{"compound": "Y2SiSe", "space_group": "R-3m", "method": "r²SCAN+D3(BJ)-ATM", "heat of formation [eV atom⁻¹]": -1.55}
{"compound": "Mg2ZnC3N6", "space_group": "C2/m", "system": "P = 16 GPa", "method": "HSE", "cell volume per atom [Å^3/atom]": 9.4}
{"compound": "Ba3HfSnPbO9", "space_group": "P3m1", "system": "on the lattice of Ba3HfTiSnO9", "method": "GGA-PBEsol", "ε(0)": 25.1}
{"compound": "OsGa2", "space_group": "I4/mmm", "system": "at the lattice parameters of OsAl2", "method": "r²SCAN", "mean nearest-neighbour (NN) spacing [Å]": 2.616, "mean bond length between the Ga site and its 14 nearest neighbours [Å]": 2.799}
{"compound": "GeSn", "space_group": "Pmma", "method": "TPSS", "cell volume per atom [Å^3/atom]": 29.7}
{"compound": "ZrTi2N", "space_group": "C2/m", "method": "LAK", "calculated VBM–CBM gap [eV]": 0.00}
{"compound": "LuRh2PtB", "space_group": "P4/mmm", "method": "GGA-PBEsol", "remark": "without LO-TO splitting", "highest-frequency Γ mode without LO–TO splitting [cm-1]": 607}
{"compound": "TaVGe", "space_group": "Imma", "method": "r²SCAN", "lowest zone-center optical phonon frequency (negative if imaginary) [cm-1]": 107.3}